Computed values

NbP (I41md), (110) surface, 8.2 Å film | vdW-DF-C09 (remark: doubtful: it includes the strain energy of another functional's geometry) | γ$_{surf}$ 2.69 J/m^2
Pt$_2$SSe$_2$Te (Cm, No. 8) | DFT (PBE) | minimum nearest-neighbour distance 2.474 Å